Simulation summary

| Crystal | Symmetry | Method | Net moment [μB/atom] |
|---|---|---|---|
| SrO2 | Immm | DFT (r2SCAN) | 0.00 |